* TiHfCN (R3m, #160): PBE near-Fermi-level density of states (DOS, window half-width ≈ 0.4 eV) 0.279 states/eV per atom
* Zr2TiPtSi4 (Pm, #6): r2SCAN (remark: doubtful: the average over energy may be far from the value at the Fermi level itself, and can even change the other way) near-Fermi-level density of states (DOS, window half-width ≈ 0.4 eV) 0.473 states/eV per atom
* CaIn2Si2 (P4mm, #99), In-site Mg (Mg_{In}), Mg doping level: 25%: TPSS (remark: doubtful) near-Fermi-level density of states (DOS, window half-width ≈ 0.4 eV) 0.290 states/eV per atom
* Ti2VCN2 (P-3m1): PBE (remark: doubtful) near-Fermi-level density of states (DOS, window half-width ≈ 0.4 eV) 0.488 states/eV per atom
* NbZr3O8 (Pmm2, #25), neutral missing O atom (V_{O}) (site 2 of 6), 24 atoms per supercell: PBE (remark: doubtful) near-Fermi-level density of states (DOS, window half-width ≈ 0.4 eV) 0.333 states/eV per atom
* WGeSi (Amm2, #38): r2SCAN+SOC near-Fermi-level density of states (DOS, window half-width ≈ 0.4 eV) 0.165 states/eV per atom
* ordered Zr0.2Ti0.8N (R-3m, #166): LDA near-Fermi-level density of states (DOS, window half-width ≈ 0.4 eV) 0.396 states/eV per atom
* PtCuAl4 (R-3m, #166): r2SCAN+D3(BJ) near-Fermi-level density of states (DOS, window half-width ≈ 0.4 eV) 0.331 states/eV per atom
* B2 cobalt aluminide (Pm-3m, #221), Al-site Mo (Mo_{Al}), 1 out of 16: PBEsol (remark: doubtful) near-Fermi-level density of states (DOS, window half-width ≈ 0.4 eV) 0.586 states/eV per atom, near-EF spin polarization 16.83 %
* pyrite-type palladium diselenide: PBEsol near-Fermi-level density of states (DOS, window half-width ≈ 0.4 eV) 0.575 states/eV per atom
* C15 ZrZn2, neutral missing Zr atom (V_{Zr}), 24 atoms per supercell: LDA near-Fermi-level density of states (DOS, window half-width ≈ 0.4 eV) 0.781 states/eV per atom
* Hf5CN4 (R-3m, #166): PBEsol near-Fermi-level density of states (DOS, window half-width ≈ 0.4 eV) 0.261 states/eV per atom
* BaTi2Sb2S (P4/mmm, #123), neutral missing Ba atom (V_{Ba}), 24 atoms per supercell: PBEsol near-Fermi-level density of states (DOS, window half-width ≈ 0.4 eV) 0.923 states/eV per atom, total spin moment per cell 0.070 μ_B, largest on-site spin moment 0.006 μ_B
* Li3In (Fm-3m, #225), Li-site Cd (Cd_{Li}) (next to 8 Li), 1 out of 24: PBE+D3(BJ) near-Fermi-level density of states (DOS, window half-width ≈ 0.4 eV) 0.376 states/eV per atom
* Sn5C3 (P-43m), Ga substituting for Sn (4-fold site), 1 in 20: optB88-vdW (remark: doubtful) near-Fermi-level density of states (DOS, window half-width ≈ 0.4 eV) 0.244 states/eV per atom
* TiTaW (Imma, #74), neutral W-on-Ta antisite defect (W_{Ta}), 36 atoms per supercell: PBEsol near-Fermi-level density of states (DOS, window half-width ≈ 0.4 eV) 0.734 states/eV per atom
* ordered Hf0.4Ti0.6N (C2/m, #12), N-site O (O_{N}) (site 1 of 3), 1 out of 15: LDA near-Fermi-level density of states (DOS, window half-width ≈ 0.4 eV) 0.393 states/eV per atom
* Ru2RhNiAl4 (R-3m, #166): PBE near-Fermi-level density of states (DOS, window half-width ≈ 0.4 eV) 0.221 states/eV per atom
* HfWN2 (P-6m2, #187), N-site Cl (Cl_{N}), 1 out of 18: vdW-DF2 near-Fermi-level density of states (DOS, window half-width ≈ 0.4 eV) 0.404 states/eV per atom
* Zr3PtS4Te4 (Pm, #6), neutral missing Zr atom (V_{Zr}) (site 2 of 3), 24 atoms per supercell: rVV10 near-Fermi-level density of states (DOS, window half-width ≈ 0.4 eV) 0.321 states/eV per atom
* TiTaAl4 (Amm2), W substituting for Ta, 1 in 6: PBE near-Fermi-level density of states (DOS, window half-width ≈ 0.4 eV) 0.461 states/eV per atom
* NiAs-type SnCu (P63/mmc), Au substituting for Cu, 25% Au: SCAN near-Fermi-level density of states (DOS, window half-width ≈ 0.4 eV) 0.309 states/eV per atom
* Sr2Sc2CAs2 (P-6m2, #187), neutral missing Sc atom (V_{Sc}) (3-fold site), 28 atoms per supercell: PBEsol (remark: doubtful: the cell, or its vacuum, may be too small for this result) near-Fermi-level density of states (DOS, window half-width ≈ 0.4 eV) 0.516 states/eV per atom
* 1T-nickel ditelluride: PBEsol near-Fermi-level density of states (DOS, window half-width ≈ 0.4 eV) 0.517 states/eV per atom